First-principles data

According to DFT (r2SCAN), Th2Tl [I4/mcm] has a density of states at the Fermi level of 0.84 per eV per atom.